Simulation summary

- bare Ru(0001) surface, reaction HfCp(NMe2)3 → C11H22HfN3* + H* (by C-H scission; HfCp(NMe2)3 = (cyclopentadienyl)tris(dimethylamido)hafnium) at a full inhibitor layer of 1,2,4-triazole (bound by triazole → C2H3N3*; 3.8 per nm²), supercell area 1.57 nm², p_gas = 10 Pa: transition-state theory on r2SCAN+rVV10 (remark: not checked against measurements; assumes that the H is carried off; with estimated vibrations) log10 of the net rate per site in s⁻¹, ignoring competing reactions (150 °C) -6.7, log10 of the net rate per site in s⁻¹, ignoring competing reactions (250 °C) -6.7, log10 of the net rate per site in s⁻¹, ignoring competing reactions (350 °C) -6.8
- amorphous SiO₂ with 4.1 OH per 100 Å² of surface, reaction O-H* + HfCp(NMe2)3 → O-Hf(C5H5)(NMe2)2* + HNMe2 (HfCp(NMe2)3 = (cyclopentadienyl)tris(dimethylamido)hafnium) at a full inhibitor layer of acetic acid (bound by AcOH + OH* → C2H3O2* + H2O; 3.4 per nm²), less one molecule per cell,, supercell area 1.45 nm², p_gas = 10 Pa: transition-state theory on ωB97M-V//r2SCAN+rVV10 (remark: not checked against measurements; from a constrained structure, not a true saddle; one patch of a glass that a learned potential made; the slab has a lower form; with estimated vibrations) log10 of the net rate per site in s⁻¹, ignoring competing reactions (150 °C) -1.6, log10 of the net rate per site in s⁻¹, ignoring competing reactions (250 °C) -2.3, log10 of the net rate per site in s⁻¹, ignoring competing reactions (350 °C) -2.7
- amorphous Si₃N₄ surface with 4.3 NH₂ nm⁻² and 4.3 NH nm⁻², reaction N-H* + MoO2Cl2 → N-MoO2Cl* + HCl at a full inhibitor layer of phenol (bound by phenol → C6H5O* + H*; 1.7 per nm²), less one molecule per cell,, supercell area 1.16 nm², p_gas = 10 Pa: transition-state theory on optB88-vdW//r2SCAN+rVV10 (remark: not checked against measurements; its edge-sharing tetrahedra may be unusually reactive; one patch of a glass that a learned potential made; the slab has a lower form; with estimated vibrations) log10 of the net rate per site in s⁻¹, ignoring competing reactions (250 °C) 3.4, log10 of the net rate per site in s⁻¹, ignoring competing reactions (400 °C) 2.4, log10 of the net rate per site in s⁻¹, ignoring competing reactions (550 °C) 1.7
- bare W(110) surface, reaction [C2H3O2]* + WCl5 → Cl* + [C2H3O2]WCl4* at a full inhibitor layer of acetic acid (bound by AcOH → C2H3O2* + ½ H2; 7.4 per nm²), supercell area 1.48 nm², p_gas = 10 Pa: transition-state theory on optB88-vdW//r2SCAN+rVV10 (remark: not checked against measurements; from a constrained structure, not a true saddle; the adsorbed precursor is ionized, so this holds only at about one per cell; the final products' energy is unknown; with estimated vibrations) log10 of the net rate per site in s⁻¹, ignoring competing reactions (250 °C) -30.8, log10 of the net rate per site in s⁻¹, ignoring competing reactions (400 °C) -24.1, log10 of the net rate per site in s⁻¹, ignoring competing reactions (550 °C) -19.8